Calculated properties

Task: estimate the rev-vdW-DF2 result for S penetration into stepped Mo(321) (1.8 S/nm², surface → subsurface (2.15–4.3 Å), most stable sites) (remark: not checked against measurements; the saddle leads to a state with a displaced host atom).
Answer: overall energy barrier without zero-point correction 6.57 eV